Simulation summary

hexagonal GeSb4Te7 (P-3m1), Ni substituting for Ge, 1 in 4
functional: r2SCAN+rVV10
substitution energy E$_{sub}$: 0.29 eV

monoclinic FrPbSb (No. 12), Sn$_{\mathrm{Sb}}$, on 1 of 12 sublattice sites
functional: r2SCAN+rVV10
DOS within ~0.4 eV of E$_F$: 0.214 states/eV per atom

monoclinic Ba$_5$TaN$_4$F$_2$ (No. 8), S$_{\mathrm{N}}$ (4-fold site), on 1 of 12 sublattice sites
functional: BEEF-vdW
remark: doubtful: it includes the strain energy of another functional's geometry
substitution energy E$_{sub}$: -0.64 eV

Mg3Zn8Al (R3m), Ga substituting for Al, 1 in 4
functional: r²SCAN
substitution energy E$_{sub}$: 0.03 eV

tetragonal AgRh$_5$Se$_8$ (No. 119)
functional: rev-vdW-DF2
DOS within ~0.4 eV of E$_F$: 0.553 states/eV per atom

PdAgZnIn (F-43m)
functional: GAM
remark: without LO-TO splitting
highest Γ-point phonon frequency: 165 cm-1

tetragonal RbLaSiC$_4$N$_8$ (No. 82)
functional: r²SCAN
theoretical width of the largest electronic gap close to E$_F$: 4.629 eV
theoretical energy of the lowest unoccupied state relative to the highest occupied state: 4.629 eV

(110)-oriented cubic Pd$_2$AgSb surface (No. 225), film 9.1 angstroms in thickness
functional: PBEsol
remark: doubtful
DOS within ~0.2 eV of E$_F$: 0.501 states/eV per atom